P-type transport in Al₂SnO₅ in Cmcm, no. 63 was studied in r2SCAN + spin-orbit coupling, where its highest power factor over relaxation time (300 K) equals 31 ×10¹⁰ W/(m K² s), its highest power factor over relaxation time (600 K) equals 40 ×10¹⁰ W/(m K² s) and its highest power factor over relaxation time (900 K) equals 41 ×10¹⁰ W/(m K² s).
Within r2SCAN+U and HSE06, GaCrO₃ in C2/c, no. 15 is found to have a strongest infrared line of 571 cm-1, a strongest infrared line's intensity of 640 km/mol, a total infrared intensity of 3418 km/mol and a highest polar longitudinal frequency of 803 cm-1.
pyrite-type nickel disulphide in Pa-3, no. 205 was studied in r2SCAN, where its rms displacement along one axis at 298 K (Ni) equals 0.077 Å and its rms displacement along one axis at 298 K (S) equals 0.070 Å.
P-type transport in Ta₂O₅ (tantalum(V) oxide) in C2, no. 5 was studied in r2SCAN + spin-orbit coupling, where its Seebeck coefficient at 300 K (doping 1e+18 per cm³) equals 563 μV/K, its Seebeck coefficient at 300 K (doping 1e+19 per cm³) equals 366 μV/K, its Seebeck coefficient at 300 K (doping 1e+20 per cm³) equals 184 μV/K and its Seebeck coefficient at 300 K (doping 1e+21 per cm³) equals 82 μV/K.
Within r2SCAN+rVV10, Ag₃ReCl₈ in C222, no. 21 is found to have a nearest neighbours (Re–Cl) of 2.35 Å and a nearest neighbours (Ag–Cl) of 2.48 Å.
W(PO₄)F in C2/c, no. 15 was studied in r2SCAN+U, where its energy above hull equals 0.0 meV/atom and its density equals 5.24 g/cm³.
Within r2SCAN, MgRuO4 in P21/c (at 300 K) is found to have a lattice thermal conductivity within one 100 nm grain (a) of 4.8 W/(m K), a lattice thermal conductivity within one 100 nm grain (b) of 6.9 W/(m K) and a lattice thermal conductivity within one 100 nm grain (c) of 8.8 W/(m K).
Within r2SCAN, Rb2Al2Sb2O7 in P-3m1 is found to have a rms displacement at 298 K (Rb, c) of 0.132 Å, a rms displacement at 298 K (Rb, perpendicular to c) of 0.121 Å, a rms displacement at 298 K (Al, c) of 0.114 Å, a rms displacement at 298 K (Al, perpendicular to c) of 0.081 Å, a rms displacement at 298 K (Sb, c) of 0.102 Å and a rms displacement at 298 K (Sb, perpendicular to c) of 0.094 Å.